Simulation summary

compound	system	functional	remark	result
Al at the coincidence interface of Rh(111) with β-Si3N4(0001)	one solute atom per 1.56 nm², matched at 25:3 surface cells, rotated by 30°, Si3N4 strained by 2% and 2%	r²SCAN	not checked against measurements; an idealized interface, with no sites tried inside the Si3N4; the fracture surfaces are metastable; the host has moments that may be an artifact; includes a transfer of charge that parted faces wouldn't have	free-surface segregation energy from a substitutional site in bulk Rh (negative if bound) (solute on the Si3N4 fracture surface) 0.52 eV
Ag impurity at the Σ9 (221)[1-10] symmetric tilt grain boundary in face-centered cubic Rh	one solute per 0.87 nm² of boundary area	r²SCAN	not checked against measurements; the host has moments that may be an artifact	free-surface segregation energy from a substitutional site in bulk Rh (negative if bound) (solute left where the cleavage finds it) -1.04 eV